Simulation summary

O vacancy with added 2 H near the interface of amorphous HfO2 on amorphous SiO2 (model 2), 0.3 Å into the amorphous HfO2 from interface 1 by r2SCAN (remark: one site in one model; a lower structure may be missing; the passivant doesn't stay bonded at the defect; includes a wider rearrangement of the stack; an unsure charge correction; not checked against measurements) -> binding energy (positive if bound) relative to 2 separate atoms of interstitial H 3.9 Å into the amorphous SiO2, Fermi level at the VBM of amorphous HfO2 -0.16 eV